With r2SCAN+rVV10, we obtain for ordered Sn0.75Ge0.25Te [P3m1] an average volume per atom of 34.4 Å3/atom.
With SevenNet-0 (machine-learned potential), we obtain for cubic antiperovskite Ca3GeO (remark: without LO-TO splitting) a highest Γ-point phonon frequency of 258 cm⁻¹.
With GGA-PBEsol, we obtain for Ba2ZrPbO6 (barium zirconium lead oxide) [Fm-3m] (+0.5% uniaxial strain parallel to [111]) (remark: without LO-TO splitting) a highest Γ-point phonon frequency of 744 cm⁻¹.
Calculations on MgBeCd4Se2Te4 [C2] (+1% uniaxial strain along [010]) with BEEF-vdW yield an E(ε) − E(0) of 0.210 meV atom⁻¹ and a uniaxial normal stress (compression negative) of 0.266 GPa.
With HSE03, we obtain for SnPtO4 [P2/m] a calculated minimum direct band gap of 1.274 eV.
With HSE, we obtain for LaCuAu2 [I4/mmm] an average volume per atom of 21.8 Å3/atom.
With DFT-LDA, we obtain for TiAuSi2 (titanium gold silicide) [P4/mmm] an average volume per atom of 14.5 Å3/atom.
With PET-MAD-S 1.6 (machine-learned potential), we obtain for Al3Zn2Sn intermetallic [P4/mmm] a frequency of the lowest Γ-point optical mode (negative values denote imaginary frequencies) of -26.45 cm⁻¹.